Calculated properties

zinc adatom on a free-standing trigonal-prismatic (2H) MoS<sub>2</sub> monolayer
functional: rev-vdW-DF2
remark: not checked against measurements
binding energy of the free neutral atom to the sheet (positive if bound): 0.16 eV

an adatom of Sc on free-standing monolayer 2H-MoSe2
functional: rev-vdW-DF2
remark: the same atoms are lower as another defect; not checked against measurements
binding energy of the free neutral atom to the sheet (positive if bound): 1.92 eV

lone Al adatom on free-standing phosphorene-like (puckered) monolayer GeSe
functional: r2SCAN+rVV10
remark: the same atoms are lower as another defect; not checked against measurements
binding energy of the free neutral atom to the sheet (positive if bound): 2.01 eV

isolated N adatom on an unsupported 1T-ZrS<sub>2</sub> monolayer
functional: r2SCAN+rVV10
remark: the same atoms are lower as another defect; not checked against measurements
binding energy of the free neutral atom to the sheet (positive if bound): 1.86 eV